Calculated properties

## amorphous InGaZnO4, O atom (neighbours Ga at 1.81 Å (which has 4 O), Zn at 1.97 Å (5 O), In at 2.10 Å (4 O); 3.81 Å from the defect) at interstitial H (charge -1; as H on metal; nearest metals Ga at 1.8 Å, In at 2.0 Å, Zn at 2.3 Å, Ga at 2.9 Å and In at 3.2 Å)
HSE06 ΔSCF on r²SCAN geometries results
remark: not checked against measurements; a learned potential made the glass; usually not the lowest form at this charge; includes a lasting rearrangement of the glass; without the cell's charged background, about 0.2 eV higher per unit of positive charge
core-level O 1s binding-energy shift (relative to its element's mean in the defect-free film): -0.11 eV

## amorphous indium zinc oxide with an atomic In:Zn ratio of 1:3, O atom (neighbours Zn at 1.98 Å (which has 4 O), Zn at 1.99 Å (4 O), Zn at 2.06 Å (3 O), In at 2.10 Å (5 O); 2.74 Å from the defect) at an O vacancy (charge 0; the missing O was bonded to 2 In and 2 Zn; nearest metals Zn at 1.6 Å, Zn at 1.8 Å, In at 1.9 Å, In at 2.8 Å and Zn at 2.9 Å)
LAK ΔSCF on r²SCAN geometries results
remark: not checked against measurements; a learned potential made the glass
core-level O 1s binding-energy shift (relative to its element's mean in the defect-free film): 0.20 eV

## (101) surface of α-cristobalite SiO₂ with a single-silanol density of 4.9 nm⁻², O atom (in Cl3H2HfO3Zr; bonded to Hf and Zr) of the adsorbed product of the step Zr-O-H* + HfCl4 → Zr-O-HfCl3* + HCl (earlier: ZrCl4 binds at O-H and loses Cl as HCl, then H2O replaces the grafted group's Cl with OH, releasing HCl (three times)), coverage 0.61 per nm²
r²SCAN ΔSCF on r²SCAN+rVV10 geometries results
remark: not checked against measurements; the product may have lower forms
core-level O 1s binding-energy shift (relative to O bonded to 2 H in gaseous H2O): -3.48 eV
initial-state part of the O 1s shift (relative to O bonded to 2 H in gaseous H2O): 0.23 eV
final-state (screening) part of the O 1s shift (relative to O bonded to 2 H in gaseous H2O): -3.71 eV

## hydroxylated wurtzite ZnO(0001) (5.6 bridging OH/nm²), O atom (in C2H3O2; bonded to C, and to Zn of the surface; one of 2 alike) of reacted acetic acid (split into C2H3O2 (on Zn) and H (on O)), coverage 0.92 per nm²
PBEsol ΔSCF on r²SCAN+rVV10 geometries results
remark: not checked against measurements; the slab has an unscreened polarization field; other products may be lower
core-level O 1s binding-energy shift (relative to O bonded to C in gaseous AcOH): -3.03 eV

## Ru(0001), with a full layer of H in fcc hollows, O atom (in HO4Ru; bonded to Ru, and to 3 Ru of the surface) of reacted RuO4 (turned into HO4Ru (with H from the slab, on Ru)), coverage 0.99 per nm²
RPBE ΔSCF on r²SCAN+rVV10 geometries results
remark: not checked against measurements; other products may be lower
core-level O 1s binding-energy shift (relative to O bonded to Ru in gaseous RuO4, after adding the adsorbate-free surface's work function): -3.48 eV

## β-Ga2O3 (C2/m), interstitial O next to interstitial O, charge 0, on the O site with 3 Ga at 1.84 to 1.94 Å, atom: O with 3 Ga at 1.84 to 1.90 Å, 2.5 Å from the defect
r²SCAN ΔSCF results
remark: such values missed their lab check
core-level O 1s binding-energy shift (relative to the same site in the perfect crystal): -0.48 eV
core-level O 1s binding-energy shift (relative to the mean over O's sites in the perfect crystal): -0.70 eV
initial-state part of the O 1s shift (relative to the same site in the perfect crystal): -0.51 eV
final-state (screening) part of the O 1s shift (relative to the same site in the perfect crystal): 0.03 eV

## amorphous InGaZnO_x (In/Ga/Zn molar ratio 1/3/2), O atom (neighbours Ga at 1.85 Å (which has 4 O), Ga at 1.89 Å (4 O), Zn at 1.98 Å (4 O)), defect-free, quenched sample 1
r²SCAN ΔSCF results
remark: not checked against measurements; a learned potential made the glass
core-level O 1s binding-energy shift (relative to its element's mean in the defect-free film): 0.11 eV